Simulation summary

TiCo<sub>2</sub>NiSi<sub>5</sub> (P3m1) was studied in GFN1-xTB (tight binding), where its stiffness matrix element C44 equals 27.75 GPa, its Hill-averaged Poisson ratio equals 0.323, its aggregate compressional wave velocity V<sub>P</sub> equals 5.731 km/s, its S-wave velocity of the polycrystalline material equals 2.933 km/s and its elastic Debye temperature θ<sub>D</sub> equals 405.7 K.

Within PET-OMat-S (machine-learned potential), Ti<sub>2</sub>Mn<sub>2</sub>Ni<sub>2</sub>GaAl (P-4m2) is found to have a stiffness matrix element C44 of 95.32 GPa, a Hill-averaged Poisson ratio of 0.294, an aggregate compressional wave velocity V<sub>P</sub> of 6.551 km/s, a S-wave velocity of the polycrystalline material of 3.541 km/s and an elastic Debye temperature θ<sub>D</sub> of 505.6 K.

CaCu2Al (R-3m) was studied in MACE-MPA-0 (machine-learned potential), where its stiffness matrix element C44 equals 17.73 GPa, its Hill-averaged Poisson ratio equals 0.238, its aggregate compressional wave velocity V<sub>P</sub> equals 4.675 km/s, its S-wave velocity of the polycrystalline material equals 2.740 km/s and its elastic Debye temperature θ<sub>D</sub> equals 335.4 K.

Within MACE-MPA-0 (machine-learned potential), CoPt<sub>12</sub>Pd<sub>3</sub> (P4/mmm) is found to have a stiffness matrix element C44 of 85.75 GPa, a Hill-averaged Poisson ratio of 0.372, an aggregate compressional wave velocity V<sub>P</sub> of 4.178 km/s, a S-wave velocity of the polycrystalline material of 1.884 km/s and an elastic Debye temperature θ<sub>D</sub> of 254.6 K.